Simulation summary

When monoclinic InTl2RbCl4 in P2/m, no. 10 is calculated with r²SCAN+rVV10, the energy separation between the two highest valence bands is 1.38 eV.
When monoclinic C14H18 in P21/c, no. 14 is calculated with r²SCAN+rVV10, the energy separation between the two highest valence bands is 0.00 eV.
We ran r²SCAN+rVV10 on orthorhombic AgLaSrTe3 in Pnma, no. 62 and found that its energy separation between the two highest valence bands is 0.00 eV.
We ran r2SCAN meta-GGA on Sc4Zr3O12 in P-1 and found that its energy separation between the two highest valence bands is 0.00 eV.